## (001)-oriented CuCl2 surface, reaction Cu* + 2 Cl* + 2 THF(g) → Cu vacancy + CuCl2(THF)2(g) at a top Cu atom (originally bonded to 4 Cl), 1.67 nm² surface cell
HSE06-D3(BJ)//r²SCAN+rVV10 results
remark: not checked against measurements; a lower magnetic state may exist; its electronic state is in doubt
energy of the overall reaction per atom removed: 2.11 eV

## (10-10)-oriented LaCl3 surface, reaction La* + 3 Cl* + 3 H2(g) → La vacancy + LaH3(g) + 3 HCl(g) at a top La atom (originally bonded to 8 Cl), 1.96 nm² surface cell
rev-vdW-DF2//r²SCAN+rVV10 results
remark: r2SCAN+rVV10 missed its lab check on which materials etch
energy of the overall reaction per atom removed: 11.83 eV